{"formula": "Bi3Te", "sg": "Pmm2", "case": "(101) surface", "xc": "r2SCAN+rVV10", "surface energy per unit area [J/m2]": 0.40}
{"formula": "Ti2V2Ru", "sg": "I4/mmm", "case": "(103) surface", "xc": "r2SCAN", "surface energy per unit area [J/m2]": 2.51}
{"formula": "tetragonal copper strontium tin selenide (101)", "sg": "I-4", "xc": "r2SCAN", "surface energy per unit area [J/m2]": 0.21}
{"formula": "cubic hafnium tungstate (110)", "xc": "r2SCAN", "surface energy per unit area [J/m2]": 0.71}
{"formula": "orthorhombic Co5Ga3 (010)", "sg": "Cmmm", "xc": "r2SCAN", "surface energy per unit area [J/m2]": 1.82}
{"formula": "monoclinic Bi5Cu4S10 (20-1)", "sg": "C2/m", "xc": "r2SCAN+rVV10", "surface energy per unit area [J/m2]": 0.40}
{"formula": "rhombohedral Sc2GeSe (10-14)", "sg": "R-3m", "xc": "r2SCAN", "surface energy per unit area [J/m2]": 0.73}
{"formula": "hexagonal LaCu5Sn (0001)", "sg": "P63/mmc", "xc": "r2SCAN", "surface energy per unit area [J/m2]": 1.25}
{"formula": "tetragonal Mn2CoB2 (211)", "sg": "P4/mbm", "xc": "r2SCAN", "surface energy per unit area [J/m2]": 2.75}
{"formula": "CdZnGe2P4", "sg": "I-4", "case": "(121) surface", "xc": "r2SCAN+rVV10", "surface energy per unit area [J/m2]": 0.97}
{"formula": "HfTiZnN", "sg": "P63mc", "case": "(20-21) surface", "xc": "r2SCAN", "surface energy per unit area [J/m2]": 1.82}
{"formula": "Gd11InAl20O48", "sg": "F222", "case": "(011) surface", "xc": "r2SCAN", "surface energy per unit area [J/m2]": 1.66}
{"formula": "tetragonal Ac3VN5 (110)", "sg": "I4/mcm", "xc": "r2SCAN", "surface energy per unit area [J/m2]": 1.05}
{"formula": "Cu2ZnSnTe3Se", "sg": "Cm", "case": "(10-1) surface", "xc": "r2SCAN+rVV10", "surface energy per unit area [J/m2]": 0.50}
{"formula": "rhombohedral BaNb2V2O11 (0001)", "sg": "R-3m", "xc": "r2SCAN", "surface energy per unit area [J/m2]": 0.52}
{"formula": "NbRhSn", "sg": "F-43m", "case": "(210) surface", "xc": "r2SCAN+rVV10", "surface energy per unit area [J/m2]": 2.37}